Calculations on vanadium (V, which isn't a vacancy) on Si's site in β-Si3N4 [P63/m] (charge -2, spin 3/2, about Cs symmetry, nucleus: Si with 4 N at 1.64 to 1.75 Å, 3.14 Å from the atom with the most spin) with hybrid DFT (HSE06) (remark: the isotropic part lacks core polarization) yield a principal ²⁹Si hyperfine value (smallest in size) of -5.59 MHz, a principal ²⁹Si hyperfine value (middle in size) of -6.71 MHz and a principal ²⁹Si hyperfine value (largest in size) of -7.35 MHz.

Calculations on the Ge_Si–Cuᵢ pair in diamond cubic Si [#227] (charge 0, spin 1/2, about C2v symmetry, nucleus: Si with 4 Si at 2.36 Å, 4.71 Å from the atom with the most spin, mean of 2 alike) with hybrid DFT (HSE06) (remark: probably depends on the cell's size; the isotropic part lacks core polarization) yield a principal ²⁹Si hyperfine value (smallest in size) of -26.4 MHz, a principal ²⁹Si hyperfine value (middle in size) of -26.4 MHz and a principal ²⁹Si hyperfine value (largest in size) of -27.5 MHz.

Calculations on Rhᵢ in 4H-SiC (4H polytype, charge 0, spin 1/2, about C1 symmetry, nucleus: Si with 3 C at 1.84 to 1.99 Å and 1 Rh at 2.14 Å, 2.66 Å from the atom with the most spin) with hybrid DFT (HSE06) (remark: the isotropic part lacks core polarization) yield a principal ²⁹Si hyperfine value (smallest in size) of -14.9 MHz, a principal ²⁹Si hyperfine value (middle in size) of -18.6 MHz and a principal ²⁹Si hyperfine value (largest in size) of -31.7 MHz.